bare ruthenium(0001), RuO4 adsorbed on a full inhibitor layer of isopropanol (bound by iPrOH → C3H7O* + ½ H2; 3.8 per nm²), less one molecule per cell,, surface cell area 1.57 nm²
functional: transition-state theory on optB88-vdW//r2SCAN+rVV10
remark: not checked against measurements; with estimated vibrations
activation energy of non-dissociative desorption at 250 °C (Arrhenius): 4.23 eV
common logarithm of k_des in s⁻¹ for the molecularly adsorbed species leaving intact at 150 °C: -32.7
common logarithm of k_des in s⁻¹ for the molecularly adsorbed species leaving intact at 250 °C: -23.1
common logarithm of k_des in s⁻¹ for the molecularly adsorbed species leaving intact at 350 °C: -16.5

non-crystalline SiO2 with 4.1 surface OH groups per square nanometer, RuO4 adsorbed on a full inhibitor layer of trimethoxy(propyl)silane (bound by Si(nPr)(OMe)3 + H* → SiC5H13O2* + CH4O; 2.8 per nm²), surface cell area 1.45 nm²
functional: transition-state theory on optB88-vdW//r2SCAN+rVV10
remark: not checked against measurements; one patch of a glass that a learned potential made; the slab has a lower form; with estimated vibrations
activation energy of non-dissociative desorption at 250 °C (Arrhenius): 0.33 eV
common logarithm of k_des in s⁻¹ for the molecularly adsorbed species leaving intact at 150 °C: 11.4
common logarithm of k_des in s⁻¹ for the molecularly adsorbed species leaving intact at 250 °C: 12.2
common logarithm of k_des in s⁻¹ for the molecularly adsorbed species leaving intact at 350 °C: 12.7

NH2/NH-terminated amorphous Si3N4 (4.3 NH2/nm², 4.3 NH/nm²), trimethylaluminium adsorbed, surface cell area 1.16 nm²
functional: transition-state theory on rev-vdW-DF2//r2SCAN+rVV10
remark: not checked against measurements; one patch of a glass that a learned potential made; the slab has a lower form
activation energy of non-dissociative desorption at 250 °C (Arrhenius): 1.35 eV
common logarithm of k_des in s⁻¹ for the molecularly adsorbed species leaving intact at 150 °C: 2.9
common logarithm of k_des in s⁻¹ for the molecularly adsorbed species leaving intact at 250 °C: 6.0
common logarithm of k_des in s⁻¹ for the molecularly adsorbed species leaving intact at 350 °C: 8.0
common logarithm of k_des in s⁻¹ for the molecularly adsorbed species leaving intact at 450 °C: 9.5

non-crystalline HfO2 with 6.7 surface OH groups per square nanometer, MoF6 adsorbed, surface cell area 1.19 nm²
functional: transition-state theory on r2SCAN+rVV10
remark: not checked against measurements; includes a rearrangement of the surface; one patch of a glass that a learned potential made
activation energy of non-dissociative desorption at 250 °C (Arrhenius): 2.49 eV
log10 of the prefactor of molecular desorption in s⁻¹ at 250 °C: 17.5
common logarithm of k_des in s⁻¹ for the molecularly adsorbed species leaving intact at 150 °C: -12.2
common logarithm of k_des in s⁻¹ for the molecularly adsorbed species leaving intact at 250 °C: -6.5
common logarithm of k_des in s⁻¹ for the molecularly adsorbed species leaving intact at 350 °C: -2.7
common logarithm of k_des in s⁻¹ for the molecularly adsorbed species leaving intact at 450 °C: 0.1

bare tungsten(110), MoF6 adsorbed on a full inhibitor layer of 3-hexyne (bound by hexyne → C6H9* + ½ H2; 3.4 per nm²), surface cell area 1.48 nm²
functional: transition-state theory on rev-vdW-DF2//r2SCAN+rVV10
remark: not checked against measurements; each molecule is taken to wait as the bound ion; the adsorbed precursor is ionized, so this holds only at about one per cell; with estimated vibrations
activation energy of non-dissociative desorption at 400 °C (Arrhenius): 0.96 eV
common logarithm of k_des in s⁻¹ for the molecularly adsorbed species leaving intact at 250 °C: 6.1
common logarithm of k_des in s⁻¹ for the molecularly adsorbed species leaving intact at 400 °C: 8.2
common logarithm of k_des in s⁻¹ for the molecularly adsorbed species leaving intact at 550 °C: 9.5

non-crystalline Al2O3 with 7.2 surface OH groups per square nanometer, H2O adsorbed on a full inhibitor layer of acetic acid (bound by AcOH + OH* → C2H3O2* + H2O; 5.4 per nm²), surface cell area 1.11 nm²
functional: transition-state theory on HSE06-D3(BJ)//r2SCAN+rVV10
remark: r2SCAN+rVV10 missed its lab check on layers' densities and losses; one patch of a glass that a learned potential made; the slab has a lower form
activation energy of non-dissociative desorption at 250 °C (Arrhenius): 0.82 eV
common logarithm of k_des in s⁻¹ for the molecularly adsorbed species leaving intact at 150 °C: 7.6
common logarithm of k_des in s⁻¹ for the molecularly adsorbed species leaving intact at 250 °C: 9.5
common logarithm of k_des in s⁻¹ for the molecularly adsorbed species leaving intact at 350 °C: 10.7
common logarithm of k_des in s⁻¹ for the molecularly adsorbed species leaving intact at 450 °C: 11.6

bare C54-TiSi2(001), HfCl4 adsorbed on a full inhibitor layer of pyridine (bound by pyridine → C5H4N* + H*; 3.8 per nm²), less one molecule per cell,, 1.57 nm² cell
functional: transition-state theory on optB88-vdW//r2SCAN+rVV10
remark: not checked against measurements; the slab has a lower form; with estimated vibrations
activation energy of non-dissociative desorption at 250 °C (Arrhenius): 0.91 eV
common logarithm of k_des in s⁻¹ for the molecularly adsorbed species leaving intact at 150 °C: 6.7
common logarithm of k_des in s⁻¹ for the molecularly adsorbed species leaving intact at 250 °C: 8.8
common logarithm of k_des in s⁻¹ for the molecularly adsorbed species leaving intact at 350 °C: 10.2

bare molybdenum(110), MoO2Cl2 adsorbed on a full inhibitor layer of thiophene (bound by thiophene → C4H4S*; 2.6 per nm²), surface cell area 1.54 nm²
functional: transition-state theory on r2SCAN+rVV10
remark: not checked against measurements; with estimated vibrations
activation energy of non-dissociative desorption at 400 °C (Arrhenius): 2.18 eV
log10 of the prefactor of molecular desorption in s⁻¹ at 400 °C: 18.2
common logarithm of k_des in s⁻¹ for the molecularly adsorbed species leaving intact at 250 °C: -2.8
common logarithm of k_des in s⁻¹ for the molecularly adsorbed species leaving intact at 400 °C: 1.9
common logarithm of k_des in s⁻¹ for the molecularly adsorbed species leaving intact at 550 °C: 4.8

bare TiN(100), MoF6 adsorbed on a full inhibitor layer of pyridine (bound by pyridine → C5H4N* + ½ H2; 4.5 per nm²), 1.78 nm² cell
functional: transition-state theory on rev-vdW-DF2//r2SCAN+rVV10
remark: not checked against measurements; each molecule is taken to wait as the bound ion; its electronic state is in doubt; the adsorbed precursor is ionized, so this holds only at about one per cell; with estimated vibrations
activation energy of non-dissociative desorption at 400 °C (Arrhenius): 1.75 eV
common logarithm of k_des in s⁻¹ for the molecularly adsorbed species leaving intact at 250 °C: -1.6
common logarithm of k_des in s⁻¹ for the molecularly adsorbed species leaving intact at 400 °C: 2.2
common logarithm of k_des in s⁻¹ for the molecularly adsorbed species leaving intact at 550 °C: 4.6

non-crystalline TiO2 with 4.1 surface OH groups per square nanometer, HfCl4 adsorbed on a full inhibitor layer of 3-hexyne (bound by hexyne + H* → C6H11*; 2.7 per nm²), less one molecule per cell,, surface cell area 1.46 nm²
functional: transition-state theory on rev-vdW-DF2//r2SCAN+rVV10
remark: not checked against measurements; one patch of a glass that a learned potential made; with estimated vibrations
activation energy of non-dissociative desorption at 250 °C (Arrhenius): 1.92 eV
common logarithm of k_des in s⁻¹ for the molecularly adsorbed species leaving intact at 150 °C: -6.0
common logarithm of k_des in s⁻¹ for the molecularly adsorbed species leaving intact at 250 °C: -1.6
common logarithm of k_des in s⁻¹ for the molecularly adsorbed species leaving intact at 350 °C: 1.3